| Crystal | Symmetry | System | Method | Remark | Result |
|---|---|---|---|---|---|
| gas-phase dissociative ionization e⁻ + NiCl2(thf) → NiCl2⁺ + THF + 2 e⁻ | - | thf: tetrahydrofuran | r2SCAN-D4//ωB97X-D3(BJ) | not checked against measurements; a ground state's spin is unsure | 0 K thermochemical threshold energy 12.33 eV |
| SiGe (F-43m) with N replacing 3.7% of the Ge atoms (8.7×10²⁰ cm⁻³) | - | ordered alloy, neutral dopants in a periodic supercell, undoped r2SCAN lattice parameters, 3m site symmetry, without SOC | LAK on r2SCAN geometries | not checked against measurements; another form is close in energy, and other methods may prefer it; one dopant per cell can't show mixed charge states | number of free carriers per dopant atom in the host bands 0.00 |
| Cl transfer from adsorbed Al(N(CH3)2)2Cl to the Al-terminated Al3Ti(110) surface to leave adsorbed Al(N(CH3)2)2 | - | - | r2SCAN+rVV10//rev-vdW-DF2 | this method puts whole depositions too far uphill | reaction energy for separately adsorbed reactants and products 0.38 eV |
| cubic boron arsenide | F-43m | copper substituting for boron, charge state -2 | r2SCAN + T-matrix | not checked against measurements | resonance frequency for phonon scattering 3.5 THz |
| hydroxylated wurtzite ZnO(0001), with 5.6 bridging OH per nm² | - | aniline adsorbed, 1.08 nm² cell, gas at 10 Pa | transition-state theory on ωB97M-V//r2SCAN+rVV10 | not checked against measurements; includes a rearrangement of the surface; the polar slab has an unscreened field | log₁₀ of the equilibrium fractional surface coverage of the undissociated molecule at 250 °C, reactions excluded 0.0 |
| a-InGaZnO4 with OH coverage of 6.9 nm⁻² | - | surface O atom (bonded to H, and to C of the adsorbate; 1.3 Å above the adsorbate-free surface's top heavy atom) beside reacted CO (turned into CHO2 (with OH from the slab, on In and Zn)), surface coverage 0.86 nm⁻² | PBEsol ΔSCF on r2SCAN+rVV10 geometries | its lab check passed, but had no case like this; one small patch, and a learned potential made the glass; the surface is metastable, as it has a lower form; other products may be lower | O 1s core-level binding energy (CLBE, from the surface's pre-adsorption vacuum level, aligned to one measured peak) 539.04 eV; XPS chemical shift of O 1s from the substrate component 4.40 eV |
| P63mc ZnO containing 1.2×10²¹ cm⁻³ of Mo_Zn substitutional defects (2.78% of Zn sites) | - | neutral dopants in a periodic supercell, lattice constants fixed at the undoped r2SCAN values, 3m site symmetry, without SOC | LAK on r2SCAN geometries | not checked against measurements | calculated centre of gravity of the majority-spin impurity band in the band gap above the top of the valence band 0.82 eV; calculated lower edge of the majority-spin in-gap impurity band relative to the VBM 0.80 eV; calculated majority-spin in-gap impurity band maximum above the valence band edge 0.85 eV; degree of filling of the spin-majority impurity band in the forbidden gap 100 %; in-gap IB weight on Mo (majority spin, ↑) 68 %; fraction of the majority-spin in-gap impurity band localized on the nearest neighbors of Mo 20 % |
| clean Ru(0001) | - | dichlorobis(cyclopentadienyl)hafnium adsorbed on a full inhibitor layer of aniline (bound by aniline → C6H6N* + ½ H2; 1.9 per nm²), less one molecule per cell,, surface cell area 1.57 nm² | r2SCAN+rVV10 | - | shortest distance from the molecule's Hf to the surface's Ru 3.10 angstrom; shortest distance from the molecule's Cl to the surface's Ru 2.43 angstrom; h(Hf) of the precursor above the uppermost heavy atom of the unperturbed layer 0.8 angstrom; Bader charge of the adsorbate -0.22 e |
| product complex of the gas-phase reaction Hf(CH3)2Cp2 + Si(OH)2(OSiH3)2 → Hf(OSi(OH)(OSiH3)2)(CH3)2Cp + CpH | - | singlet; second reactant: a molecular model of a geminal silanol; surface modeled: silica | ωB97X-D3(BJ) | - | H-C bond distance (bond that forms during the reaction) 1.10 angstrom; Mayer bond order for the hydrogen–carbon bond established in the course of the reaction 0.90 |
| cubic aluminum (Al) | Fm-3m | freestanding 1.84 nm thick membrane with (111) surface orientation, made, number of atomic layers N = 8 | r²SCAN | - | relaxed interlayer spacing d_1,2 (layers numbered from the top) 2.325 angstrom; relaxed interlayer spacing d_2,3 (layers numbered from the top) 2.301 angstrom; relaxed interlayer spacing d_3,4 (layers numbered from the top) 2.318 angstrom |
| aqueous reaction between the OH⁻ anion and Si(SiH3)3-H (a cluster analogue of silicon) that breaks the Si–H bond | - | explicit solvation by 3 further H2O, 1 mol dm⁻³ etchant, by an associative mechanism | DLPNO-CCSD(T)/CBS//B3LYP-D4 plus ωB97M-V/SMD solvation | this method missed its lab check; the change with temperature is unreliable | common logarithm of the transition-state theory (TST) rate per bond per second in 1 molar etchant at 80 °C -1.6 |
| amorphous InGaZnO_x (In/Ga/Zn molar ratio 5/1/6) | - | O atom (bonded to 3 In and 1 Zn; 3.64 Å from the defect) at interstitial H (charge +1; as a hydroxyl; nearest metals Zn at 2.4 Å, Zn at 2.6 Å, In at 2.7 Å, In at 2.9 Å and Zn at 3.0 Å) | r²SCAN | not checked against measurements; a learned potential made the glass; without the cell's charged background, about 0.2 eV higher per unit of positive charge; with the core hole its sign may differ | ΔEB(O 1s, initial state) with respect to the pristine-film O average 0.44 eV; initial-state O 1s core-level shift (CLS) from the same atom's binding energy in the pristine structure 0.07 eV |
| one Co atom on free-standing monolayer 1T-PtS2 with two S vacancies, one in each face and as close as they can be | - | - | r2SCAN+rVV10 | this method missed its lab check; the saddle is unconfirmed; the empty opening is metastable | energy of the transition state for crossing the sheet, with the free atom as zero -3.44 eV; energy at the through-sheet saddle point with respect to bulk cobalt 1.45 eV; saddle-point energy for permeation through the sheet, relative to an adatom on the pristine sheet -1.04 eV |
| pristine amorphous Al2O3 surface | - | reaction AlCl3(NH3)* + 3 H* (on O) → Al vacancy holding 3 H + AlCl3(NH3)(g) at a top Al atom (originally bonded to 3 O), 1.11 nm² supercell | rev-vdW-DF2//r2SCAN+rVV10 | not checked against measurements; a state may be metastable; one patch of a glass that a learned potential made | desorption energy of the volatile etch product 2.39 eV |
| cubic molybdenum (Mo) | Im-3m | substitutional W solute on the Mo site at a coherent (112) twin boundary | PBEsol on r2SCAN geometries | not checked against measurements | ΔE_seg (site adjacent to the fault plane, nearest position, negative = segregation favored) 0.007 eV |
| amorphous Si40O40N18C10H14 cell representing SiOCN with 11 at.% H | - | one HCl molecule, lowest-energy interstitial site of one cell, centre 3.17 Å from the nearest pristine host atom, shortest contact with the host H···N 1.87 Å | r2SCAN+rVV10 | not checked against measurements; the glass is a bond-switching model; for the intact gas, which may also react with the glass | E(host + dissolved gas) − E(host) − E(free gas) -0.58 eV; zero-point energy correction to the solution energy 0.05 eV |